DFT (PBEsol) gives Ag7Al3 [C2/m] an atomic volume of 16.1 Å3/atom.
DFT-LDA predicts that monoclinic Sc$_{4}$AsS$_{4}$ [C2/m, monoclinic] has an E$_{form}$ of -2.10 eV atom⁻¹.
DFT (PBEsol) gives B-Ta$_{2}$O$_{5}$ ((100) plane strained biaxially by +2%, remaining dimensions unchanged) a total energy per atom referenced to zero strain of 8.719 meV/atom and an average in-plane stress (σ$_{xx}$ + σ$_{yy}$)/2 (tensile > 0) of 6.051 GPa.
DFT (PBEsol) predicts that orthorhombic Sr$_{2}$Ga$_{2}$Bi [Cmmm, orthorhombic] has a density of states within about 0.2 eV of the Fermi energy of 0.584 states/eV per atom.
HSE12 predicts that monoclinic NiSe$_{2}$ [C2/m, monoclinic] (+3.6% biaxial strain parallel to (001)) has a density of states within about 0.2 eV of the Fermi energy of 0.284 states/eV per atom.
DFT (PBEsol) predicts that Co2Cu5Ni5 [C2/m] (+1.5% biaxial strain in the (001) plane, other dimensions held) (remark: doubtful: the average over energy may be far from the value at the Fermi level itself, and can even change the other way) has a density of states within about 0.4 eV of the Fermi energy of 1.125 states/eV per atom.
DFT (PBEsol) predicts that Co5Si [Cmmm] has a density of 8.700 g/cm^3, a mean nearest-neighbor separation of 2.409 Å, an a-axis lattice constant of 3.458 Å, a b-axis length of 10.39 Å, a c of 3.430 Å and an average distance from the Si site to its 12 nearest neighbors of 2.453 Å.
MS0 predicts that TiMnPdCd [Pmmm] (+1.5% biaxial strain in the (010) plane) (remark: doubtful) has a magnetic moment of 0.40 μB per atom.
PBEsol+SOC gives tetragonal YFe$_{2}$Al$_{2}$ [I4/mmm, tetragonal] a magnetic moment of 0.50 μB per atom.
r2SCAN meta-GGA gives rhombohedral Y$_{2}$ScRu$_{9}$ [R-3m, rhombohedral] (same cell size and shape as Y$_{2}$ScFe$_{9}$) a mean nearest-neighbor separation of 2.589 Å and an average distance from the Ru site to its first coordination shell of 2.533 Å.
optB88-vdW predicts that GaBN2 [R3m] (remark: without LO-TO splitting) has a highest optical phonon frequency at Γ of 1058 1/cm.
TASK predicts that monoclinic Ga$_{2}$Al$_{2}$BAs$_{5}$ [Cm, monoclinic] (53% unlike-species pairs, Cm ordering) has a theoretical electronic band gap of 1.40 eV.
PET-OMat-S+D3(BJ) (machine-learned potential) gives trigonal WSSe [P3m1, trigonal] (-0.75% biaxial strain parallel to (0001)) an atomic volume of 18.5 Å3/atom.
LAK predicts that face-centered cubic Pt has a density of states within about 0.2 eV of the Fermi energy of 1.873 states/eV per atom and a Fermi velocity averaged over the Fermi surface of 3.999 10⁵ m/s.
PBE0 predicts that Ba3Mg2Cu2As4 [P-3m1] (on the lattice of Ba3Mg2Cu2Sb4) has a theoretical electronic band gap of 1.26 eV.
HSE06 hybrid DFT predicts that cubic AgBC$_{4}$N$_{4}$ [P-43m, cubic] (uniaxial strain ∥ [001]: -0.8%) has a theoretical electronic band gap of 6.05 eV.